DFT results

RPBE//r²SCAN+rVV10 gives the reaction O(surface) + Br2(g) → 2 Br(surface) + 1/2 O2(g) on restructured bare (010)-oriented beta-Ga₂O₃ surface after exchanging 0.7 × 10¹⁴ O atoms/cm² for 2 Br apiece (simulation cell with a 1.37 nm² cross-section parallel to the surface) (remark: not checked against measurements; a rebuilt layer, which a real surface needn't reach) a mean energy of reaction for building up this coverage from zero of -0.98 eV.
rev-vdW-DF2//r²SCAN+rVV10 predicts that the reaction H(surface) + HCl(g) → Cl(surface) + H2(g) on Si(111) with top-site H termination (one H per top Si atom) and 2.6 Cl per nm² substituted for H (simulation cell with a 1.15 nm² cross-section parallel to the surface) (remark: r2SCAN+rVV10 missed its lab check on metals) has a mean energy of reaction for building up this coverage from zero of -0.88 eV and a mean energy change of the reaction on going from 0.9 nm⁻² to this coverage of -0.87 eV.
rev-vdW-DF2//r²SCAN+rVV10 gives the reaction HBr(g) → HBr(surface, split or whole) on pristine AlN(101̄0) after adsorption of 6.5 HBr/nm² (simulation cell with a 0.93 nm² cross-section parallel to the surface) (remark: not checked against measurements) a mean energy of reaction for building up this coverage from zero of -2.82 eV and a mean energy change of the reaction on going from 4.3 nm⁻² to this coverage of -1.81 eV.
HSE06//r²SCAN+rVV10 gives the reaction N(surface) + 3 HCl(g) → 3 Cl(surface) + NH3(g) on initially bare (101̄0) surface of GaN after replacing 3.0 N per nm² with 3 Cl each (simulation cell with a 0.99 nm² cross-section parallel to the surface) (remark: not checked against measurements; a rebuilt layer, which a real surface needn't reach) a mean energy of reaction for building up this coverage from zero of -3.38 eV and a mean energy change of the reaction on going from 2.0 nm⁻² to this coverage of -2.38 eV.
r²SCAN+rVV10 predicts that the reaction OH(surface) + HF(g) → F(surface) + H2O(g) on β-Si3N4(0001) with 6.0 OH and 6.0 NH per nm², after replacing 4.0 OH per nm² by F (1.50 nm² cell) (remark: not checked against measurements; the starting surface has a lower form) has a mean energy of reaction for building up this coverage from zero of -0.40 eV and a mean energy change of the reaction on going from 2.0 nm⁻² to this coverage of -0.39 eV.
RPBE//r²SCAN+rVV10 gives the reaction 1/2 O2(g) → O(surface) on O/Al(100) with 18.9 O atoms nm⁻² adsorbed on the originally clean surface (simulation cell with a 1.27 nm² cross-section parallel to the surface) (remark: r2SCAN+rVV10 missed its lab check; a rebuilt layer, which a real surface needn't reach) a mean energy of reaction for building up this coverage from zero of -4.34 eV and a mean energy change of the reaction on going from 12.6 nm⁻² to this coverage of -4.45 eV.
r²SCAN+rVV10 predicts that the reaction N(surface) + 1/2 O2(g) → O(surface) + 1/2 N2(g) on initially bare cubic TaN(100), after replacing 10.4 N per nm² by O (simulation cell with a 0.77 nm² cross-section parallel to the surface) (remark: not checked against measurements; a rebuilt layer, which a real surface needn't reach; the starting surface has a lower form) has a mean energy of reaction for building up this coverage from zero of -2.72 eV.
rev-vdW-DF2//r²SCAN+rVV10 gives the reaction HCl(g) → Cl(surface) + 1/2 H2(g) on GaAs(110) + 17.7 Cl/nm² (adsorbed on the bare surface) (simulation cell with a 1.35 nm² cross-section parallel to the surface) (remark: r2SCAN+rVV10 missed its lab check on metals; a rebuilt layer, which a real surface needn't reach) a mean energy of reaction for building up this coverage from zero of -0.53 eV.
HSE06//r²SCAN+rVV10 gives the reaction O(surface) + 1/2 S2(g) → S(surface) + 1/2 O2(g) on initially bare wurtzite ZnO(10-10), after replacing 8.9 O per nm² by S (1.34 nm² cell) (remark: not checked against measurements; a rebuilt layer, which a real surface needn't reach) a mean energy of reaction for building up this coverage from zero of 0.74 eV.
r²SCAN+rVV10 predicts that the reaction O(surface) + F2(g) → 2 F(surface) + 1/2 O2(g) on initially bare monoclinic ZrO2(-111), after replacing 5.3 O per nm² by 2 F each (1.33 nm² cell) (remark: not checked against measurements) has a mean energy of reaction for building up this coverage from zero of -5.20 eV.
r²SCAN+rVV10 gives the reaction 1/2 N2(g) → N(surface) on RuAl(110) + 1.0 N/nm² (adsorbed on the bare surface) (simulation cell with a 1.00 nm² cross-section parallel to the surface) (remark: this method missed its lab check; r2SCAN+rVV10's magnetism here may be an artefact) a mean energy of reaction for building up this coverage from zero of -0.98 eV.
r²SCAN+rVV10 gives the reaction 1/2 H2(g) → H(surface) on H/Ir(111) with 7.9 H atoms nm⁻² adsorbed on the originally clean surface (simulation cell with a 0.76 nm² cross-section parallel to the surface) (remark: this method missed its lab check) a mean energy of reaction for building up this coverage from zero of -0.57 eV and a mean energy change of the reaction on going from 5.2 nm⁻² to this coverage of -0.49 eV.
r²SCAN+rVV10 predicts that the reaction O(g) → O(surface) on initially bare Rh(100), after adsorbing 27.9 O per nm² (1.15 nm² cell) (remark: this method missed its lab check; a rebuilt layer, which a real surface needn't reach; its electronic state is in doubt) has a mean energy of reaction for building up this coverage from zero of -4.43 eV.
RPBE//r²SCAN+rVV10 gives the reaction 1/2 S2(g) → S(surface) on S/Cu(111) with 18.2 S atoms nm⁻² adsorbed on the originally clean surface (simulation cell with a 0.66 nm² cross-section parallel to the surface) (remark: r2SCAN+rVV10 missed its lab check; a rebuilt layer, which a real surface needn't reach) a mean energy of reaction for building up this coverage from zero of -0.94 eV and a mean energy change of the reaction on going from 13.7 nm⁻² to this coverage of -0.71 eV.
RPBE//r²SCAN+rVV10 gives the reaction S(g) → S(surface) on NiAl(110) + 13.0 S/nm² (adsorbed on the bare surface) (simulation cell with a 0.92 nm² cross-section parallel to the surface) (remark: r2SCAN+rVV10 missed its lab check; a rebuilt layer, which a real surface needn't reach) a mean energy of reaction for building up this coverage from zero of -3.77 eV.
RPBE//r²SCAN+rVV10 gives the reaction O(surface) + 2 HCl(g) → 2 Cl(surface) + H2O(g) on rearranged, initially bare monoclinic HfO₂(001) surface in which 5.7 O atoms per nm² have each been replaced by 2 Cl (simulation cell with a 1.05 nm² cross-section parallel to the surface) (remark: not checked against measurements; a rebuilt layer, which a real surface needn't reach) a mean energy of reaction for building up this coverage from zero of -0.72 eV and a mean energy change of the reaction on going from 2.8 nm⁻² to this coverage of -0.37 eV.
HSE06//r²SCAN+rVV10 gives the reaction O(surface) + 2 HCl(g) → 2 Cl(surface) + H2O(g) on rutile TiO₂ with 7.8 substitutions per nm² (2 Cl for one O) on its originally clean (110) facet (simulation cell with a 1.15 nm² cross-section parallel to the surface) (remark: not checked against measurements; a rebuilt layer, which a real surface needn't reach; sensitive to the slab's thickness) a mean energy of reaction for building up this coverage from zero of 0.02 eV and a mean energy change of the reaction on going from 5.2 nm⁻² to this coverage of 0.78 eV.
RPBE//r²SCAN+rVV10 gives the reaction 1/2 F2(g) → F(surface) on monolayer MoS2, after adsorbing 2.9 F per nm² (1.40 nm² cell) (remark: not checked against measurements; a rebuilt layer, which a real surface needn't reach; its electronic state is in doubt) a mean energy of reaction for building up this coverage from zero of -1.17 eV and a mean energy change of the reaction on going from 1.4 nm⁻² to this coverage of -1.80 eV.
r²SCAN+rVV10 gives the reaction N(surface) + H2O(g) + 1/2 H2(g) → O(surface) + NH3(g) on initially clean TiN(100) with 11.2 nm⁻² N exchanged for O (simulation cell with a 0.71 nm² cross-section parallel to the surface) (remark: not checked against measurements; the slab may be too thin) a mean energy of reaction for building up this coverage from zero of -0.18 eV and a mean energy change of the reaction on going from 8.4 nm⁻² to this coverage of 0.13 eV.
r²SCAN+rVV10 predicts that the reaction H(surface) + 1/2 I2(g) → I(surface) + 1/2 H2(g) on Si₀.₅Ge₀.₅(100)-2×1 with one H per dimer atom, post-replacement of 4.9 H/nm² with I (simulation cell with a 1.23 nm² cross-section parallel to the surface) (remark: this method missed its lab check on metals; one random arrangement of the alloy) has a mean energy of reaction for building up this coverage from zero of -0.98 eV.
r²SCAN+rVV10 predicts that the reaction 1/2 Cl2(g) → Cl(surface) on InP(110) + 4.1 Cl/nm² (adsorbed on the bare surface) (simulation cell with a 1.47 nm² cross-section parallel to the surface) (remark: this method missed its lab check on metals; a rebuilt layer, which a real surface needn't reach) has a mean energy of reaction for building up this coverage from zero of -2.03 eV and a mean energy change of the reaction on going from 2.7 nm⁻² to this coverage of -2.35 eV.
RPBE//r²SCAN+rVV10 gives the reaction HF(g) → HF(surface, split or whole) on hydroxylated rutile SnO2(110), with 4.7 terminal OH and 4.7 bridging OH per nm², after adsorbing 6.2 HF per nm² (1.29 nm² cell) (remark: not checked against measurements; sensitive to the slab's thickness) a mean energy of reaction for building up this coverage from zero of -0.67 eV and a mean energy change of the reaction on going from 4.7 nm⁻² to this coverage of -0.36 eV.
rev-vdW-DF2//r²SCAN+rVV10 predicts that the reaction 1/2 F2(g) → F(surface) on initially unpassivated, dimerized diamond (100) in the symmetric (2×1) structure, after adsorbing 19.8 fluorine atoms per nm² (simulation cell with a 1.01 nm² cross-section parallel to the surface) (remark: r2SCAN+rVV10 missed its lab check on metals; a rebuilt layer, which a real surface needn't reach; r2SCAN+rVV10's magnetism here may be an artefact; this coverage is unstable against its neighbours, or a lower structure was missed) has a mean energy of reaction for building up this coverage from zero of -2.94 eV and a mean energy change of the reaction on going from 15.8 nm⁻² to this coverage of -0.40 eV.
r²SCAN+rVV10 gives the reaction HF(g) → F(surface) + 1/2 H2(g) on F/Mo(100) with 20.2 F atoms nm⁻² adsorbed on the originally clean surface (simulation cell with a 0.79 nm² cross-section parallel to the surface) (remark: this method missed its lab check; a rebuilt layer, which a real surface needn't reach; r2SCAN+rVV10's magnetism here may be an artefact) a mean energy of reaction for building up this coverage from zero of -1.14 eV.
r²SCAN+rVV10 predicts that the reaction HF(g) → F(surface) + 1/2 H2(g) on F/W(110) with 10.6 F atoms nm⁻² adsorbed on the originally clean surface (simulation cell with a 0.85 nm² cross-section parallel to the surface) (remark: this method missed its lab check) has a mean energy of reaction for building up this coverage from zero of -1.39 eV.
r²SCAN+rVV10 predicts that the reaction HBr(g) → Br(surface) + 1/2 H2(g) on clean p(2×2)-reconstructed Ge(100) surface with asymmetric (buckled) dimers after uptake of 4.7 Br atoms/nm² (simulation cell with a 1.28 nm² cross-section parallel to the surface) (remark: this method missed its lab check on metals) has a mean energy of reaction for building up this coverage from zero of -1.44 eV.
RPBE//r²SCAN+rVV10 gives the reaction Cl(g) → Cl(surface) on initially bare Ag(100), after adsorbing 0.8 Cl per nm² (1.33 nm² cell) (remark: r2SCAN+rVV10 missed its lab check) a mean energy of reaction for building up this coverage from zero of -2.66 eV.
RPBE//r²SCAN+rVV10 gives the reaction 1/2 F2(g) → F(surface) on (010) face of orthorhombic NiSi (Pnma, b shortest), initially bare, with fluorine adsorbed at an areal density of 14.2 atoms nm⁻² (simulation cell with a 1.13 nm² cross-section parallel to the surface) (remark: not checked against measurements; a rebuilt layer, which a real surface needn't reach; the starting surface has a lower form) a mean energy of reaction for building up this coverage from zero of -3.64 eV and a mean energy change of the reaction on going from 10.6 nm⁻² to this coverage of -3.54 eV.
HSE06//r²SCAN+rVV10 gives the reaction HF(g) → HF(surface, split or whole) on HF/α-MoO₃(010) adsorption system (10.8 molecules nm⁻², initially clean surface) (simulation cell with a 1.29 nm² cross-section parallel to the surface) (remark: not checked against measurements; a rebuilt layer, which a real surface needn't reach; the slab may be too thin) a mean energy of reaction for building up this coverage from zero of -0.35 eV and a mean energy change of the reaction on going from 7.0 nm⁻² to this coverage of -0.27 eV.
r²SCAN+rVV10 gives the reaction H2O(g) → O(surface) + H2(g) on O/Pt(111) with 3.7 O atoms nm⁻² adsorbed on the originally clean surface (simulation cell with a 0.80 nm² cross-section parallel to the surface) (remark: this method missed its lab check; r2SCAN+rVV10's magnetism here may be an artefact) a mean energy of reaction for building up this coverage from zero of 1.14 eV.